First-principles data

| Compound | Symmetry | Case | Method | Remark | Result |
|---|---|---|---|---|---|
| Zr2In | C2/m | (001) surface, 13.8 Å film | SOGGA | doubtful: it includes the strain energy of another functional's geometry | surface energy per unit area 1.69 J/m2 |
| Pd3In | Pm-3m | bismuth dopant on a palladium site, 1/24 substitution | TM | doubtful: it includes the strain energy of another functional's geometry | substitutional energy -0.32 eV |
| FeNi2Pt4 | Immm | - | r2SCAN | - | DOS near EF (about ±0.4 eV) 0.864 states/eV per atom; spin polarization near the Fermi level -52.51 %; maximum site-projected spin moment 3.285 Bohr magnetons |
| SrCaGa2(010) surface | Amm2 | film thickness 8.2 Å | r2SCAN | - | work function φ 2.73 eV |
| Y2Pd5SiGe | P4mm | - | r2SCAN | - | DOS near EF (about ±0.4 eV) 0.340 states/eV per atom; mixing energy relative to Y2Pd5Si2 and Y2Pd5Ge2 in the P4/mmm structure -1.657 meV per atom |
| KNbO3 (potassium metaniobate) | P4mm | carbon dopant on an oxygen site (next to 1 Nb), 1/18 substitution | HSE06 | doubtful: the cells may differ in a second way, such as a distortion that only some of them made, so their differences needn't come from the stated change | calculated largest Eg near the Fermi energy 2.550 eV; calculated highest occupied to lowest unoccupied eigenvalue gap 2.550 eV |
| NbFeNi2 | I4/mmm | vanadium dopant on a niobium site, 1/9 substitution | r2SCAN+rVV10 | doubtful: it includes the strain energy of another functional's geometry | substitutional energy -0.07 eV |
| CaAg4P2 | P42/mnm | neutral silver monovacancy, cell size N_atoms = 28 | OFR2 | - | DOS near EF (about ±0.4 eV) 0.197 states/eV per atom |
| InGa2Al2Sb5(010) surface | Cm | film thickness 6.6 Å | r2SCAN | - | CBM depth below vacuum 4.65 eV |
| HfTaSe3Te | P3m1 | neutral selenium monovacancy (site 1 of 3), 24-atom supercell, referenced to the pure elements | HSE06+D3(BJ) | doubtful: it includes the strain energy of another functional's geometry | defect formation enthalpy ΔHf 4.45 eV |
| PdPb2(100) surface | I4/mcm | film thickness 10.3 Å | r2SCAN | - | mean NN distance 2.838 Å; film thickness measured between the outermost atomic centers 9.174 Å; shortest interatomic contact 2.803 Å |
| Rb2RhCo2S4(110) surface | Fmmm | film thickness 9.8 Å | r2SCAN | - | surface energy per unit area 0.81 J/m2 |
| NiAuSn3(001) surface | P21/c | film thickness 8.4 Å | r2SCAN | - | surface energy per unit area 0.47 J/m2 |
| Ba2Au | P-3m1 | Cd substituting for Au, 1 in 9 | r2SCAN | - | DOS near EF (about ±0.4 eV) 0.872 states/eV per atom |
| Y2Ni4AlSi3 | P-4m2 | neutral Al-on-Si antisite (4-fold site), 30-atom cell, from the pure elements | PBEsol | - | defect formation enthalpy ΔHf 0.72 eV |
| CsInBr3 | R-3 | Ge substituting for In (site 1 of 2), 1 in 6 | r2SCAN | doubtful: the moment doesn't fit the electron count, so bands are partly filled on this k-mesh | net spin magnetic moment per cell 0.556 Bohr magnetons; maximum site-projected spin moment 0.071 Bohr magnetons |